## In5AlN6 [Cm, monoclinic]
SevenNet-l3i5 (machine-learned potential) results
formation energy per atom: -0.16 eV atom⁻¹